| Compound | System | Theory | Remark | ¹⁷O NMR quadrupolar coupling parameter C_Q [MHz] |
|---|---|---|---|---|
| amorphous InGaZnO₄ (a-InGaZnO₄) | O atom (bonded to 1 Ga and 2 Zn; 3.16 Å from the defect) at an O vacancy (charge +2; the missing O was bonded to 1 In, 1 Ga and 1 Zn; nearest metals In at 1.7 Å, Zn at 2.1 Å, Zn at 3.0 Å, Ga at 3.1 Å and Ga at 3.4 Å) | LAK on r2SCAN geometries | such values missed their lab check; a learned potential made the glass; includes a lasting rearrangement of the glass | 4.46 |